When Co6 Li1 Ni2 Zr6 in Immm, no. 71 is calculated with r²SCAN, the atomic volume is 15.1 Å³/atom.